Calculated properties

1. tetragonal Ba₂TiGe₂O₈ (barium titanium germanate) (P4bm): r2SCAN volumetric mass density 4.80 g/cc, E_hull (compound itself excluded from the hull) 9 meV per atom, atomization energy per atom 5.71 eV/atom; vs experimental value: density = 4.89 g/cm³ (fresnoite type, powder, X-ray)
2. Ba7B16O31 (P1): r2SCAN volumetric mass density 3.61 g/cc, atomization energy per atom 6.58 eV/atom
3. CuCl (P42/ncm): r2SCAN volumetric mass density 3.65 g/cc, E_hull (compound itself excluded from the hull) 57 meV per atom, atomization energy per atom 3.15 eV/atom; vs experimental value: CuCl (F-43m): cohesive energy = 143 kcal/mol; CuCl (nantokite, F-43m): density = 4.136 g/cm³ (synthetic)
4. half-Heusler TiRuSb: r2SCAN volumetric mass density 7.82 g/cc, E_hull (compound itself excluded from the hull) 92 meV per atom, atomization energy per atom 5.04 eV/atom, density of states at the Fermi level 0.99 per eV per atom